DFT results

Crystal  Case  Theory  Remark  Result
an O vacancy near the interface of SiO2 on Si0.5Ge0.5(001) strained to Si  0.9 Å into the Si0.5Ge0.5 from interface 1, total charge 0, reaction: Si-Si + H2 → Si-H + H-Si  RPBE  one path at one site in one model; not checked against measurements  energy of the transition state relative to the neutral site alone and H2 in the gas 1.94 eV; energy of the final state relative to the neutral site alone and H2 in the gas 0.16 eV
O-vacancy defect near the Hf₀.₅Zr₀.₅O₂(100) (orthorhombic)/Al₂O₃ (amorphous) interface  0.0 Å into the amorphous Al2O3 from interface 1, total charge 0, reaction: among the atoms of the O vacancy + H2, a step that breaks Al-H and Al-H and forms Zr-H and Hf-H  r2SCAN+rVV10  one path at one site in one model; a more direct path may be much lower; a higher saddle may be missing; more than one step, with one saddle converged; not checked against measurements  energy of the transition state relative to the neutral site alone and H2 in the gas -0.30 eV
a regular Al-O bond near the interface of Al2O3 on GaN(0001)  1.6 Å into the amorphous Al2O3 from interface 1, the Ga face, (0001), of GaN against Al2O3, total charge 0, reaction: among the atoms of Al-O + H2, a step that breaks Ga-O, O-Al and H-H and forms Ga-H and O-H  DFT (r2SCAN)  one path at one site in one model; a more direct path may be much lower; not checked against measurements  energy of the transition state relative to the neutral site alone and H2 in the gas 1.73 eV
V_O near the Al₂O₃/Si(001) interface  0.2 Å into the amorphous Al2O3 from interface 1, the upper (001) face of Si against Al2O3, total charge 0, reaction: among the atoms of the O vacancy + H2, a step that breaks Si-Si, Al-O, O-Al, O-Al and H-H and forms Si-H, Si-H, Si-H and Al-H  DFT (r2SCAN)  one path at one site in one model; a more direct path may be much lower; not checked against measurements  energy of the transition state relative to the neutral site alone and H2 in the gas 1.97 eV
regular Si-O bond near the interface of monoclinic HfO2(001) on amorphous SiO2  0.6 Å into the amorphous SiO2 from interface 1, total charge 0, reaction: Si-O + H2 → Si-H + H-O  DFT (r2SCAN)  one path at one site in one model; the bonds that change differ from those named; may include a change elsewhere in the stack; more than one step, with one saddle converged; not checked against measurements  energy of the transition state relative to the neutral site alone and H2 in the gas 2.31 eV
O vacancy in the vicinity of the a-In₂O₃/a-HfO₂ interface  2.0 Å into the amorphous HfO2 from interface 1, total charge 0, reaction: the O vacancy + H2 → 2 H on its cations  HISS  one path at one site in one model; the H2 is bound to the site; more than one step, with one saddle converged; not checked against measurements  energy of the transition state relative to the neutral site alone and H2 in the gas 1.28 eV
an O vacancy near the interface of SiO2 on 4H-SiC(11-20)  0.0 Å into the amorphous SiO2 from interface 1, total charge 0, reaction: Si-Si + H2 → Si-H + H-Si  RPBE  one path at one site in one model; may include a change elsewhere in the stack; not checked against measurements  energy of the transition state relative to the neutral site alone and H2 in the gas 2.47 eV; energy of the final state relative to the neutral site alone and H2 in the gas 0.81 eV
O vacancy in the vicinity of the a-InGa₃Zn₂O₈/a-Al₂O₃ interface  0.7 Å into the amorphous Al2O3 from interface 1, total charge 0, reaction: the O vacancy + H2 → 2 H on its cations  hybrid DFT (HSE06)  one path at one site in one model; not checked against measurements  energy of the transition state relative to the neutral site alone and H2 in the gas 1.44 eV; energy of the final state relative to the neutral site alone and H2 in the gas -0.69 eV
regular Al-O bond near the interface of amorphous Al2O3 on β-Ga2O3(-201)  1.7 Å into the amorphous Al2O3 from interface 1, total charge 0, reaction: among the atoms of Al-O + H2, a step that breaks Al-O and forms Al-H  HISS  one path at one site in one model; a more direct path may be much lower; an end point may not be fully relaxed; not checked against measurements  energy of the transition state relative to the neutral site alone and H2 in the gas 2.59 eV
O vacancy in the vicinity of the a-InGaZn₄O₇/a-HfO₂ interface  1.8 Å into the amorphous InGaZn4O7 from interface 1, total charge 0, reaction: the O vacancy + H2 → 2 H on its cations  DFT (r2SCAN)  one path at one site in one model; more than one step, with one saddle converged; not checked against measurements  energy of the transition state relative to the neutral site alone and H2 in the gas 1.41 eV
ordinary bond between two As atoms in the near-interface region of Al₂O₃ on (001)-oriented, As-terminated In₀.₅Ga₀.₅As  1.2 Å into the In0.5Ga0.5As from interface 2, the lower As-terminated (001) face of In0.5Ga0.5As against Al2O3, total charge 0, reaction: As-As + H2 → As-H + H-As  DFT (r2SCAN)  one path at one site in one model; a higher saddle may be missing; more than one step, with one saddle converged; not checked against measurements  energy of the transition state relative to the neutral site alone and H2 in the gas 0.94 eV
a regular Si-Si bond near the interface of SiO2 on relaxed Si0.25Ge0.75(001)  0.7 Å into the Si0.25Ge0.75 from interface 2, total charge 0, reaction: Si-Si + H2 → Si-H + H-Si  RPBE  one path at one site in one model; a route with other bond changes is lower; not checked against measurements  energy of the transition state relative to the neutral site alone and H2 in the gas 3.27 eV
regular Al-O bond near the a-Al₂O₃/a-InGaZn₄O₇ interface  0.9 Å into the amorphous Al2O3 from interface 1, total charge 0, reaction: Al-O + H2 → Al-H + H-O  DFT (r2SCAN)  one path at one site in one model; not checked against measurements  energy of the transition state relative to the neutral site alone and H2 in the gas 1.95 eV; energy of the final state relative to the neutral site alone and H2 in the gas 1.56 eV
near-interface regular Ge-Ge bond in GeO₂ on Ge(001)  1.1 Å into the Ge from interface 1, total charge 0, reaction: Ge-Ge + H2 → Ge-H + H-Ge  r2SCAN+rVV10  one path at one site in one model; not checked against measurements  energy of the transition state relative to the neutral site alone and H2 in the gas 2.73 eV; energy of the final state relative to the neutral site alone and H2 in the gas 1.25 eV
regular Al-Sn bond near the interface of amorphous Al2O3 on SnO(001)  0.7 Å into the SnO from interface 1, total charge 0, reaction: Al-Sn + H2 → Al-H + H-Sn  HSE06+D3(BJ)  one path at one site in one model; not checked against measurements  energy of the transition state relative to the neutral site alone and H2 in the gas 2.59 eV; energy of the final state relative to the neutral site alone and H2 in the gas 2.28 eV
an O vacancy near the interface of amorphous Al2O3 on amorphous In3GaZn2O8  6.6 Å into the amorphous In3GaZn2O8 from interface 2, total charge 0, reaction: the O vacancy + H2 → 2 H on its cations  r2SCAN+rVV10  one path at one site in one model; the H2 is bound to the site; an end point may not be fully relaxed; more than one step, with one saddle converged; not checked against measurements  energy of the transition state relative to the neutral site alone and H2 in the gas 1.55 eV
an O vacancy near the interface of amorphous HfO2 on amorphous InGa3Zn2O8  1.0 Å into the amorphous HfO2 from interface 1, total charge 0, reaction: the O vacancy + H2 → 2 H on its cations  HISS  one path at one site in one model; the H2 is bound to the site; an end point may not be fully relaxed; more than one step, with one saddle converged; not checked against measurements  energy of the transition state relative to the neutral site alone and H2 in the gas 0.18 eV
O vacancy near the interface of SiO₂ on Si₀.₇₅Ge₀.₂₅(001) strained to Si  0.9 Å into the Si0.75Ge0.25 from interface 1, total charge 0, reaction: Si-Si + H2 → Si-H + H-Si  hybrid DFT (HSE06)  one path at one site in one model; not checked against measurements  energy of the transition state relative to the neutral site alone and H2 in the gas 1.65 eV; energy of the final state relative to the neutral site alone and H2 in the gas -0.42 eV
a regular Al-O bond near the interface of amorphous Al2O3 on amorphous InGaZnO4  0.3 Å into the amorphous InGaZnO4 from interface 1, total charge 0, reaction: among the atoms of Al-O + H2, a step that breaks In-O, Zn-O, Zn-O and H-H and forms Zn-O, Zn-H, Zn-O and O-H  r2SCAN+rVV10  one path at one site in one model; a more direct path may be much lower; not checked against measurements  energy of the transition state relative to the neutral site alone and H2 in the gas 2.02 eV
model 2 of the a-SiO₂/a-InGaZnO₄ interface with a nearby oxygen vacancy  6.4 Å into the amorphous InGaZnO4 from interface 2, total charge 0, reaction: the O vacancy + H2 → 2 H on its cations  hybrid DFT (HSE06)  one path at one site in one model; an end point may not be fully relaxed; more than one step, with one saddle converged; not checked against measurements  energy of the transition state relative to the neutral site alone and H2 in the gas 1.58 eV
S vacancy near the interface of amorphous SiO₂ on monolayer MoS₂  1.5 Å into the monolayer MoS2 from interface 1, total charge 0, reaction: the S vacancy + H2 → 2 H on its cations  HISS  one path at one site in one model; a higher saddle may be missing; a lower spin state wasn't relaxed; not checked against measurements  energy of the transition state relative to the neutral site alone and H2 in the gas 0.51 eV
an O vacancy near the interface of amorphous HfO2 on amorphous InGaZnO4  1.5 Å into the amorphous HfO2 from interface 2, total charge 0, reaction: the O vacancy + H2 → 2 H on its cations  HISS  one path at one site in one model; not checked against measurements  energy of the transition state relative to the neutral site alone and H2 in the gas 1.33 eV; energy of the final state relative to the neutral site alone and H2 in the gas 0.05 eV
a regular Si-O bond near the interface of nitrided SiO2 on Si(001)  0.9 Å into the amorphous SiO2 from interface 1, total charge 0, reaction: among the atoms of Si-O + H2, a step that breaks H-H and forms Si-H and O-H  HISS  one path at one site in one model; a more direct path may be much lower; not checked against measurements  energy of the transition state relative to the neutral site alone and H2 in the gas 2.99 eV
regular Hf-O bond near the interface of HfO2 on Si(001)  1.7 Å into the amorphous HfO2 from interface 1, the upper (001) face of Si against HfO2, total charge 0, reaction: among the atoms of Hf-O + H2, a step that breaks Si-O and H-H and forms Si-H, O-Hf and O-H  r2SCAN+rVV10  one path at one site in one model; a more direct path may be much lower; an end point may not be fully relaxed; more than one step, with one saddle converged; not checked against measurements  energy of the transition state relative to the neutral site alone and H2 in the gas 2.48 eV
an S vacancy near the interface of amorphous HfO2 on monolayer MoS2  1.5 Å into the monolayer MoS2 from interface 1, total charge 0, reaction: the S vacancy + H2 → 2 H on its cations  r2SCAN+rVV10  one path at one site in one model; a lower spin state wasn't relaxed; not checked against measurements  energy of the transition state relative to the neutral site alone and H2 in the gas 0.57 eV
O vacancy in the vicinity of the a-Al₂O₃/a-HfO₂ interface  0.9 Å into the amorphous HfO2 from interface 1, total charge 0, reaction: among the atoms of the O vacancy + H2, a step that breaks Hf-H, Hf-H and Al-H and forms Hf-H, Hf-H and Al-H  DFT (r2SCAN)  one path at one site in one model; a more direct path may be much lower; not checked against measurements  energy of the transition state relative to the neutral site alone and H2 in the gas 0.91 eV
defect-free Al–O bond near the amorphous Al₂O₃/bixbyite In₂O₃(001) heterointerface  2.0 Å into the amorphous Al2O3 from interface 2, total charge 0, reaction: Al-O + H2 → Al-H + H-O  RPBE  one path at one site in one model; may include a change elsewhere in the stack; an end point may not be fully relaxed; not checked against measurements  energy of the transition state relative to the neutral site alone and H2 in the gas 3.00 eV; energy of the final state relative to the neutral site alone and H2 in the gas 2.51 eV
regular Si-O bond near the interface of HfO2/SiO2 on Si0.75Ge0.25(001) strained to Si  0.5 Å into the amorphous SiO2 from interface 1, the upper (001) face of Si0.75Ge0.25 against SiO2, total charge 0, reaction: Si-O + H2 → Si-H + H-O  DFT (r2SCAN)  one path at one site in one model; may include a change elsewhere in the stack; not checked against measurements  energy of the transition state relative to the neutral site alone and H2 in the gas 2.03 eV; energy of the final state relative to the neutral site alone and H2 in the gas 1.13 eV
V_O near the Al₂O₃/Ge(001) interface  0.4 Å into the amorphous Al2O3 from interface 1, the upper (001) face of Ge against Al2O3, total charge 0, reaction: among the atoms of the O vacancy + H2, a step that breaks Ge-H, Ge-H and Al-O and forms Ge-H, Ge-H, Ge-O, O-Al, Al-O and Al-H  hybrid DFT (HSE06)  one path at one site in one model; a more direct path may be much lower; not checked against measurements  energy of the transition state relative to the neutral site alone and H2 in the gas 1.86 eV
regular B-N bond near the interface of h-BN on monolayer MoS2  1.8 Å into the h-BN from interface 1, total charge 0, reaction: among the atoms of B-N + H2, a step that breaks H-H and forms B-H and N-H  HSE06+D3(BJ)  one path at one site in one model; a more direct path may be much lower; an end point may not be fully relaxed; may include a change elsewhere in the stack; not checked against measurements  energy of the transition state relative to the neutral site alone and H2 in the gas 2.56 eV